Computed values

Formula	Case	Method	Remark	Standard Gibbs energy change at 25 °C [kJ/mol]
aqueous conversion of [Pt(C3H2O4)(OH)2(H2O)2] (octahedral, singlet, ligand bound by 2 carboxyl O) to [Pt(C3H3O4)(OH)3(H2O)2] (octahedral, singlet, ligand bound by 1 carboxyl O, protonated at carboxyl O)	balanced by liquid water; ligand, in any protonation state: malonate	PBE0-D3(BJ)/SMD//B3LYP-D4 with no outer waters	not checked against measurements	17.1